Fddd Ag₂SeO₄(001) covered by P6₃/mmc NiSb(0001) by r2SCAN+rVV10 -> minimum atom–atom distance between film and substrate 1.75 Å, interface dipole potential -1.53 eV
largely disordered LaRu gate on a-HfO₂, with 4.5 interfacial O atoms per nm² by r²SCAN (remark: a learned potential made the glass) -> electrode work function (WF) after interface cleavage 2.946 eV